Calculated properties

We ran DFT-PBEsol on a perfect crystal of CsCl-type NiAl (smallest cell, too small to slip, elongated along the normal to (111) at 0 K without lateral cell relaxation or shear, tensile stress counted positive) and found that its normal stress σn (ε = 30%) is 27.6 GPa and its normal stress σn (ε = 33%) is 27.3 GPa.

We ran DFT-PBEsol on the Pb_Cu substitutional defect at the Σ5(210)[001] STGB in fcc Cu (1 Pb atom per 0.14 nm² of GB, loaded normal to the GB at 0 K, lateral dimensions fixed, 30-site bicrystal, minimum width 3.6 Å, GB spacing 12 Å, strain relative to the clean bicrystal length, tension positive) and found that its normal stress σn (ε = 0%) is -13.9 GPa, its normal stress σn (ε = 3%) is -6.9 GPa, its normal stress σn (ε = 6%) is -1.0 GPa, its normal stress σn (ε = 9%) is 3.6 GPa, its normal stress σn (ε = 12%) is 6.7 GPa and its normal stress σn (ε = 15%) is 8.4 GPa.

When the Cd_Al substitutional defect at the Σ5(210)[001] STGB in fcc Al (1 Cd atom per 0.18 nm² of GB, loaded normal to the GB at 0 K, lateral dimensions fixed, 32-site bicrystal, minimum width 4.0 Å, GB spacing 15 Å, strain relative to the clean bicrystal length, tension positive) is calculated with DFT-PBEsol, the normal stress σn (ε = 18%) is 8.7 GPa.

When Si substituting for Mo at the Σ3 (111)[1-10] symmetric tilt grain boundary in bcc Mo (1 Si atom per 0.17 nm² of GB, loaded normal to the GB at 0 K, lateral dimensions fixed, 30-site bicrystal, minimum width 4.5 Å, GB spacing 14 Å, strain relative to the clean bicrystal length, tension positive) is calculated with RPBE, the normal stress σn (ε = 0%) is 4.2 GPa, the normal stress σn (ε = 3%) is 11.7 GPa, the normal stress σn (ε = 6%) is 18.0 GPa, the normal stress σn (ε = 9%) is 22.9 GPa and the normal stress σn (ε = 12%) is 26.3 GPa.

We ran DFT-r2SCAN on an interstitial boron impurity at the Σ3 (111)[1-10] symmetric tilt grain boundary in body-centered cubic tungsten (1 B atom per 0.17 nm² of GB, loaded normal to the GB at 0 K, lateral dimensions fixed, 30-site bicrystal, minimum width 4.5 Å, GB spacing 14 Å, strain relative to the clean bicrystal length, tension positive) (remark: not fully relaxed) and found that its normal stress σn (ε = 23.25%) is 31.1 GPa and its normal stress σn (ε = 24%) is 29.9 GPa.

We ran DFT-r2SCAN on a perfect crystal of CsCl-type IrAl (smallest cell, too small to slip, elongated along the normal to (111) at 0 K without lateral cell relaxation or shear, tensile stress counted positive) and found that its normal stress σn (ε = 30%) is 36.6 GPa, its normal stress σn (ε = 33%) is 36.3 GPa and its normal stress σn (ε = 36%) is 35.8 GPa.

When the Σ5 (210)[001] symmetric tilt grain boundary in fcc Ir (tension ⊥ GB, T = 0 K, fixed lateral cell, 30-site bicrystal, min. width 3.9 Å, GB–GB distance 13 Å, E_cut 450 eV, ε vs. clean bicrystal length, tension > 0) is calculated with DFT-r2SCAN, the normal stress σn (ε = 0%) is 0.1 GPa, the normal stress σn (ε = 3%) is 15.7 GPa and the normal stress σn (ε = 6%) is 26.1 GPa.

We ran DFT-PBEsol on a perfect crystal of C11b WSi2 (smallest cell, too small to slip, elongated along the normal to (101) at 0 K without lateral cell relaxation or shear, tensile stress counted positive) and found that its normal stress σn (ε = 0%) is 0.4 GPa, its normal stress σn (ε = 3%) is 13.1 GPa, its normal stress σn (ε = 6%) is 23.1 GPa, its normal stress σn (ε = 9%) is 30.7 GPa, its normal stress σn (ε = 12%) is 36.1 GPa and its normal stress σn (ε = 15%) is 40.0 GPa.

When Tl substituting for Au at the Σ7 (321)[-111] symmetric tilt grain boundary in fcc Au (1 Tl atom per 0.32 nm² of GB, loaded normal to the GB at 0 K, lateral dimensions fixed, 44-site bicrystal, minimum width 5.1 Å, GB spacing 12 Å, strain relative to the clean bicrystal length, tension positive) is calculated with DFT-PBEsol (remark: a rearranged structure's, as it has already given way in part), the normal stress σn (ε = 9%) is 5.9 GPa, the normal stress σn (ε = 12%) is 7.8 GPa, the normal stress σn (ε = 12.75%) is 8.2 GPa, the normal stress σn (ε = 13.5%) is 6.7 GPa and the normal stress σn (ε = 15%) is 6.7 GPa.